Simulation summary

[GGA-PBEsol] rutile-type ZrO2(001) surface [P42/mnm], 4.9 Å thick film: electron affinity χ = 2.16 eV [experimental value: ZrO2 (phase not stated): electron affinity 2.5 eV]
[GGA-PBEsol] YbC6 [P63/mmc], neutral N interstitial, 56-atom cell (remark: doubtful): density of electronic states g(E) within roughly 0.4 eV on either side of the Fermi level = 0.361 states/eV per atom
[r2SCAN meta-GGA] Al4PAs2Sb [P-42m]: lattice parameter a = 5.754 Å, c-axis lattice parameter = 5.749 Å
[r2SCAN meta-GGA] KLaHf2O6(100) surface [I-42m], 11.4 Å thick film: E_vac − E_VBM = 6.15 eV
[r2SCAN meta-GGA] InGaAlP3(010) surface [Cm], 5.9 Å thick film: E_surf = 0.93 J m⁻²
[GGA-PBE] beta-Sn3N4 [P63/m] (remark: doubtful: the gap is so narrow that the bands may be crossed or inverted): calculated minimum direct band gap = 0.095 eV [experimental value: Sn3N4 (γ, spinel, Fd-3m): band gap 1.55 eV]
[r2SCAN+rVV10] AuInO2 [R-3m], neutral oxygen vacancy defect, cell size N_atoms = 28: density of electronic states g(E) within roughly 0.4 eV on either side of the Fermi level = 0.007 states/eV per atom
[WC] Cd2Mn3O8 [P63mc], neutral cadmium vacancy defect (6-fold site), cell size N_atoms = 26: net μ_spin per cell = 16 Bohr magnetons, largest on-site spin moment = 2.538 Bohr magnetons